Calculated properties

Zn on the Ga site (Zn_Ga) (site 2 of 8) in Ga8P5As3 [P3m1] (1-in-24 replacement) was studied in DFT (LDA), where its computed width of the largest electronic gap close to EF equals 0.690 eV and its computed highest occupied to lowest unoccupied eigenvalue gap equals 0.000 eV.